| Compound | Space group | Method | N(E) within ~0.2 eV of EF [states/eV per atom] |
|---|---|---|---|
| Ba2Au4GaGe3 | P-4m2 | PBEsol+SOC | 0.471 |